Simulation summary

LDA (VWN) run on monoclinic Sc2Br4ICl in Cm (remark: doubtful: it includes the strain energy of another functional's geometry) finished: energy relative to the composition-weighted average of ScBr2I and ScBr2Cl in their C2/m forms = 2.152 meV/atom